crystal  space group  case  theory  result
ZrVAl6  P4/mmm  +2.25% [110]/[001] shear strain  MACE-MPA-0 (machine-learned potential)  elastic strain energy 1.985 meV atom⁻¹; shear stress component 1.785 GPa
Mg2SSe  P3m1  +2% uniaxial strain along [0001]  DFT-PBEsol  elastic strain energy 1.506 meV atom⁻¹; σ_uniaxial (tensile > 0) 1.049 GPa
L10 AuAg  -  (100) biaxial strain, ε = +0.5%  SevenNet-l3i5 (machine-learned potential)  elastic strain energy 0.280 meV atom⁻¹; mean in-plane stress σ∥ (positive = tensile) 0.503 GPa
EuPd2Sn2  P4/nmm  (100) biaxial strain, ε = +1.5%  PET-OMat-S (machine-learned potential)  elastic strain energy 2.752 meV atom⁻¹; mean in-plane stress σ∥ (positive = tensile) 1.261 GPa
Al2PAs  P-4m2  +3.6% [100]/[001] shear strain  DFT-PBEsol  elastic strain energy 4.806 meV atom⁻¹; shear stress component 1.970 GPa
Pb2Sn2TeSSe2  P4/mmm  +1.5% biaxial strain in (100), no Poisson relaxation  DFT-PBEsol  elastic strain energy 4.593 meV atom⁻¹; mean in-plane stress σ∥ (positive = tensile) 1.677 GPa
NaBiS2  R-3m  +1.5% biaxial strain in the (0001) plane  MACE-MPA-0 (machine-learned potential)  elastic strain energy 3.058 meV atom⁻¹; mean in-plane stress σ∥ (positive = tensile) 1.308 GPa
FeCo7  Fmmm  (010) biaxial strain, ε = -2%  EAM (force field)  elastic strain energy 3.847 meV atom⁻¹; mean in-plane stress σ∥ (positive = tensile) -3.222 GPa